DFT results

the reactant complex of the gas-phase ligand exchange Ti(N(CH3)2)2Cl2 + Al(CH3)3 → Ti(N(CH3)2)2(CH3)Cl + Al(CH3)2Cl, singlet by ωB97X-D3(BJ) => Ti-Cl distance (bond that the reaction breaks) 2.24 Å, Ti-Cl Mayer bond order (bond that the reaction breaks) 1.15, Al-C distance (bond that the reaction breaks) 2.06 Å, Al-C Mayer bond order (bond that the reaction breaks) 0.71, Ti-C distance (bond that the reaction forms) 2.46 Å, Ti-C Mayer bond order (bond that the reaction forms) 0.52
gas-phase insertion Ti(N(CH3)2)2Cl2 + SiCl2 → Ti(N(CH3)2)2(SiCl3)Cl by ωB97X-D3(BJ) => Ti-Cl distance (reacting bond in the first reactant) 2.23 Å, Ti-Cl Mayer bond order (reacting bond in the first reactant) 1.03, Hirshfeld charge on the Ti in the first reactant 0.45 e